Simulation summary

* TiMo7 (P4/mmm): DFT-r2SCAN imaginary part of the dielectric constant due to interband transitions at 3 eV 23, imaginary part of the dielectric constant due to interband transitions at 5 eV 19
* La2NiRu (Amm2): DFT-r2SCAN imaginary part of the dielectric constant due to interband transitions at 3 eV 18, imaginary part of the dielectric constant due to interband transitions at 5 eV 6.7
* Eu2Sc2Ge2O (I4/mmm): DFT-r2SCAN imaginary part of the dielectric constant due to interband transitions at 0.5 eV 29, imaginary part of the dielectric constant due to interband transitions at 0.75 eV 21, imaginary part of the dielectric constant due to interband transitions at 1 eV 14, imaginary part of the dielectric constant due to interband transitions at 1.25 eV 14, imaginary part of the dielectric constant due to interband transitions at 1.5 eV 13, imaginary part of the dielectric constant due to interband transitions at 2 eV 14
* UGa2 (P6/mmm): DFT-r2SCAN imaginary part of the dielectric constant due to interband transitions at 3 eV 14, imaginary part of the dielectric constant due to interband transitions at 5 eV 12
* YMg3Rh (P21/m): DFT-r2SCAN imaginary part of the dielectric constant due to interband transitions at 0.5 eV 90, imaginary part of the dielectric constant due to interband transitions at 0.75 eV 69, imaginary part of the dielectric constant due to interband transitions at 1 eV 47, imaginary part of the dielectric constant due to interband transitions at 1.25 eV 30, imaginary part of the dielectric constant due to interband transitions at 1.5 eV 22, imaginary part of the dielectric constant due to interband transitions at 2 eV 15
* MgIrGa (I212121): DFT-r2SCAN imaginary part of the dielectric constant due to interband transitions at 0.5 eV 125, imaginary part of the dielectric constant due to interband transitions at 0.75 eV 68, imaginary part of the dielectric constant due to interband transitions at 1 eV 39, imaginary part of the dielectric constant due to interband transitions at 1.25 eV 24, imaginary part of the dielectric constant due to interband transitions at 1.5 eV 18, imaginary part of the dielectric constant due to interband transitions at 2 eV 12
* Sr3Pt4Al4 (Cmcm): DFT-r2SCAN imaginary part of the dielectric constant due to interband transitions at 0.5 eV 92, imaginary part of the dielectric constant due to interband transitions at 0.75 eV 63, imaginary part of the dielectric constant due to interband transitions at 1 eV 36, imaginary part of the dielectric constant due to interband transitions at 1.25 eV 24, imaginary part of the dielectric constant due to interband transitions at 1.5 eV 20, imaginary part of the dielectric constant due to interband transitions at 2 eV 16
* Hf2VRu5B2 (P4/mbm): DFT-r2SCAN imaginary part of the dielectric constant due to interband transitions at 3 eV 27, imaginary part of the dielectric constant due to interband transitions at 5 eV 13
* K2CuCoF6 (P4/mmm): r²SCAN+U imaginary part of the dielectric constant due to interband transitions at 0.5 eV 3.7, imaginary part of the dielectric constant due to interband transitions at 0.75 eV 1.3, imaginary part of the dielectric constant due to interband transitions at 1 eV 0.52, imaginary part of the dielectric constant due to interband transitions at 1.25 eV 0.11, imaginary part of the dielectric constant due to interband transitions at 1.5 eV 0.00, imaginary part of the dielectric constant due to interband transitions at 2 eV 0.04
* PdAg4Au4 (I4/mmm): DFT-r2SCAN imaginary part of the dielectric constant due to interband transitions at 3 eV 6.8, imaginary part of the dielectric constant due to interband transitions at 5 eV 4.5
* ZrAg2Zn3 (P4/mmm): DFT-r2SCAN imaginary part of the dielectric constant due to interband transitions at 0.5 eV 77, imaginary part of the dielectric constant due to interband transitions at 0.75 eV 63, imaginary part of the dielectric constant due to interband transitions at 1 eV 54, imaginary part of the dielectric constant due to interband transitions at 1.25 eV 34, imaginary part of the dielectric constant due to interband transitions at 1.5 eV 20, imaginary part of the dielectric constant due to interband transitions at 2 eV 9.5
* BiSn3Te4 (R-3m): r²SCAN+rVV10 imaginary part of the dielectric constant due to interband transitions at 3 eV 10, imaginary part of the dielectric constant due to interband transitions at 5 eV 1.8
* Nb3PdC (Cmcm): DFT-r2SCAN imaginary part of the dielectric constant due to interband transitions at 3 eV 14, imaginary part of the dielectric constant due to interband transitions at 5 eV 14
* Pd5Au5In2 (C2/m): DFT-r2SCAN imaginary part of the dielectric constant due to interband transitions at 0.5 eV 54, imaginary part of the dielectric constant due to interband transitions at 0.75 eV 41, imaginary part of the dielectric constant due to interband transitions at 1 eV 34, imaginary part of the dielectric constant due to interband transitions at 1.25 eV 23, imaginary part of the dielectric constant due to interband transitions at 1.5 eV 18, imaginary part of the dielectric constant due to interband transitions at 2 eV 14
* Mg8Ni4B (Fd-3m): DFT-r2SCAN imaginary part of the dielectric constant due to interband transitions at 3 eV 9.8, imaginary part of the dielectric constant due to interband transitions at 5 eV 3.4
* FeNiAs (P4/nmm): DFT-r2SCAN imaginary part of the dielectric constant due to interband transitions at 0.5 eV 44, imaginary part of the dielectric constant due to interband transitions at 0.75 eV 29, imaginary part of the dielectric constant due to interband transitions at 1 eV 18, imaginary part of the dielectric constant due to interband transitions at 1.25 eV 15, imaginary part of the dielectric constant due to interband transitions at 1.5 eV 17, imaginary part of the dielectric constant due to interband transitions at 2 eV 21
* Sr4Mg3 (I4/mmm): DFT-r2SCAN imaginary part of the dielectric constant due to interband transitions at 3 eV 4.0, imaginary part of the dielectric constant due to interband transitions at 5 eV 1.4
* Cu4ZnS4 (I-42m): DFT-r2SCAN imaginary part of the dielectric constant due to interband transitions at 3 eV 3.0, imaginary part of the dielectric constant due to interband transitions at 5 eV 5.0
* CaIr2Al3 (Cmcm): DFT-r2SCAN imaginary part of the dielectric constant due to interband transitions at 0.5 eV 74, imaginary part of the dielectric constant due to interband transitions at 0.75 eV 64, imaginary part of the dielectric constant due to interband transitions at 1 eV 35, imaginary part of the dielectric constant due to interband transitions at 1.25 eV 21, imaginary part of the dielectric constant due to interband transitions at 1.5 eV 15, imaginary part of the dielectric constant due to interband transitions at 2 eV 9.6
* Hf6C (P-31m): DFT-r2SCAN imaginary part of the dielectric constant due to interband transitions at 3 eV 14, imaginary part of the dielectric constant due to interband transitions at 5 eV 6.9
* Ta2NbMo5 (I4/mmm): DFT-r2SCAN imaginary part of the dielectric constant due to interband transitions at 0.5 eV 34, imaginary part of the dielectric constant due to interband transitions at 0.75 eV 33, imaginary part of the dielectric constant due to interband transitions at 1 eV 31, imaginary part of the dielectric constant due to interband transitions at 1.25 eV 34, imaginary part of the dielectric constant due to interband transitions at 1.5 eV 33, imaginary part of the dielectric constant due to interband transitions at 2 eV 20
* CaPd6Zn5 (Cmmm): DFT-r2SCAN imaginary part of the dielectric constant due to interband transitions at 3 eV 9.8, imaginary part of the dielectric constant due to interband transitions at 5 eV 5.2
* WRu7 (P-6m2): DFT-r2SCAN imaginary part of the dielectric constant due to interband transitions at 3 eV 33, imaginary part of the dielectric constant due to interband transitions at 5 eV 11
* LaAu3Zn9 (C2/m): DFT-r2SCAN imaginary part of the dielectric constant due to interband transitions at 3 eV 9.3, imaginary part of the dielectric constant due to interband transitions at 5 eV 6.0
* MgTi2Rh3 (P4/mmm): DFT-r2SCAN imaginary part of the dielectric constant due to interband transitions at 0.5 eV 73, imaginary part of the dielectric constant due to interband transitions at 0.75 eV 43, imaginary part of the dielectric constant due to interband transitions at 1 eV 31, imaginary part of the dielectric constant due to interband transitions at 1.25 eV 28, imaginary part of the dielectric constant due to interband transitions at 1.5 eV 24, imaginary part of the dielectric constant due to interband transitions at 2 eV 17
* Pd5PtAl2 (Pbam): DFT-r2SCAN imaginary part of the dielectric constant due to interband transitions at 0.5 eV 31, imaginary part of the dielectric constant due to interband transitions at 0.75 eV 28, imaginary part of the dielectric constant due to interband transitions at 1 eV 25, imaginary part of the dielectric constant due to interband transitions at 1.25 eV 24, imaginary part of the dielectric constant due to interband transitions at 1.5 eV 24, imaginary part of the dielectric constant due to interband transitions at 2 eV 32
* CaPd2PtB (P4mm): DFT-r2SCAN imaginary part of the dielectric constant due to interband transitions at 0.5 eV 37, imaginary part of the dielectric constant due to interband transitions at 0.75 eV 18, imaginary part of the dielectric constant due to interband transitions at 1 eV 19, imaginary part of the dielectric constant due to interband transitions at 1.25 eV 25, imaginary part of the dielectric constant due to interband transitions at 1.5 eV 22, imaginary part of the dielectric constant due to interband transitions at 2 eV 21
* IrCu4Zn3 (Immm): DFT-r2SCAN imaginary part of the dielectric constant due to interband transitions at 3 eV 9.2, imaginary part of the dielectric constant due to interband transitions at 5 eV 7.7
* Sr2MgAu4Ga3 (P-4m2): DFT-r2SCAN imaginary part of the dielectric constant due to interband transitions at 3 eV 6.0, imaginary part of the dielectric constant due to interband transitions at 5 eV 5.6
* Hf3Ag (Pm-3n): DFT-r2SCAN imaginary part of the dielectric constant due to interband transitions at 3 eV 12, imaginary part of the dielectric constant due to interband transitions at 5 eV 5.7
* Cu (Im-3m): DFT-r2SCAN imaginary part of the dielectric constant due to interband transitions at 3 eV 5.6, imaginary part of the dielectric constant due to interband transitions at 5 eV 7.2
* Th6Mn23 (Fm-3m): DFT-r2SCAN imaginary part of the dielectric constant due to interband transitions at 0.5 eV 77, imaginary part of the dielectric constant due to interband transitions at 0.75 eV 59, imaginary part of the dielectric constant due to interband transitions at 1 eV 44, imaginary part of the dielectric constant due to interband transitions at 1.25 eV 38, imaginary part of the dielectric constant due to interband transitions at 1.5 eV 37, imaginary part of the dielectric constant due to interband transitions at 2 eV 24